First-principles data

r2SCAN meta-GGA gives W3Be4B4 in Immm a bulk elastic modulus of 268 GPa.
r2SCAN meta-GGA gives Sr2FeH6 in Fm-3m a bulk elastic modulus of 55 GPa.
r2SCAN meta-GGA gives YZrO2N in P63cm a bulk elastic modulus of 179 GPa.
r2SCAN meta-GGA gives L21 Co2TiSi a bulk elastic modulus of 218 GPa.
r²SCAN+U predicts that Ni7Fe22O40 in P-1 has a bulk elastic modulus of 190 GPa.
r²SCAN+U gives Ga3MoO6 in P21/m a bulk elastic modulus of 174 GPa.
r2SCAN meta-GGA gives Zr3Cd2B4 in R3m a bulk elastic modulus of 136 GPa.
r2SCAN meta-GGA gives Fe3Co4B3 in P63mc a bulk elastic modulus of 217 GPa.
r2SCAN meta-GGA predicts that Li3AsO4 in Pmn21 has a bulk elastic modulus of 71 GPa.
r²SCAN+U gives TiV2O6 in P42/mnm a bulk elastic modulus of 254 GPa.
r2SCAN meta-GGA gives Sc3HfH8 in I4/mmm a bulk elastic modulus of 114 GPa.
r2SCAN meta-GGA gives Mn2AlSn3Si3 in Cmcm a bulk elastic modulus of 82 GPa.
r²SCAN+U gives MgV3Si2O8 in C2/c a bulk elastic modulus of 199 GPa.
r2SCAN meta-GGA predicts that Cs2SrTe2 in Ibam has a bulk elastic modulus of 12 GPa.
r2SCAN meta-GGA gives V3Fe2C2 in I4/mmm a bulk elastic modulus of 210 GPa.
r2SCAN meta-GGA gives Mn3TaN4 in P-43m a bulk elastic modulus of 138 GPa.